| compound | symmetry | method | theoretical energy gap [eV] |
|---|---|---|---|
| Na2RuONBr5 | Pnma | HSE06 | 3.1 |
| Pt2CuGa | P4/mmm | r2SCAN | 0.0 |